Computed values

ZrGeC2 [R3m, #160]
functional: r2SCAN
heat of formation: 0.13 eV/atom

RuIrCuAg [P4mm]
functional: PBEsol
heat of formation: 0.16 eV/atom

TaNbN [P3m1, #156]
functional: RPBE
heat of formation: -0.72 eV/atom

RuIrAgMo [P3m1]
functional: r2SCAN
heat of formation: 0.19 eV/atom

B2 lithium iodide
functional: SCAN
heat of formation: -1.18 eV/atom
experiment: LiI (NaCl type, Fm-3m): formation enthalpy = -64.6 kcal/mol (298 K)

NbIn [I41/amd, #141]
functional: PET-MAD-S 1.6 (machine-learned potential)
heat of formation: 0.01 eV/atom

Ag3Pd [Pm-3m]
functional: PET-OMAD-S (machine-learned potential)
heat of formation: -0.04 eV/atom

SnGe4Pb [I-4m2, #119]
functional: PBEsol
heat of formation: 0.13 eV/atom

NbMo2 [I4/mmm, #139]
functional: PET-OMAD-S (machine-learned potential)
heat of formation: -0.10 eV/atom

Mg2FeCl6 [Fm-3m, #225]
functional: r2SCAN
heat of formation: -1.03 eV/atom

Al3P2Sb [Imm2, #44]
functional: PBEsol
heat of formation: -0.38 eV/atom

CsCl-type RhMg
functional: r2SCAN
heat of formation: -0.47 eV/atom

Y3ZrB8 [P6/mmm]
functional: PET-OMAD-S (machine-learned potential)
heat of formation: -0.74 eV/atom

InScN2 [R3m]
functional: LDA
heat of formation: -1.10 eV/atom

TiNbTaAl5 [P4/mmm]
functional: PET-MAD-S 1.6 (machine-learned potential)
heat of formation: -0.35 eV/atom

NbTiMo2 [Fm-3m, #225]
functional: PET-OMAD-S (machine-learned potential)
heat of formation: -0.08 eV/atom